Computed values

Calculations on AlCdAgTe3 in Cm with PET-OMat-S (machine-learned potential) yield a minimum optical phonon frequency ω_min at the Γ point (imaginary modes negative) of 30.48 cm^-1. With Stillinger-Weber (force field), we obtain for Zn2Cd3S3Te2 in Cm a minimum optical phonon frequency ω_min at the Γ point (imaginary modes negative) of 70.68 cm^-1. Calculations on AgNi2Zr2 in P4/mbm with GGA-PBEsol yield a minimum optical phonon frequency ω_min at the Γ point (imaginary modes negative) of 93.07 cm^-1. With MACE-MPA-0 (machine-learned potential), we obtain for ZnPt3V2 in P4/mmm a minimum optical phonon frequency ω_min at the Γ point (imaginary modes negative) of 61.10 cm^-1.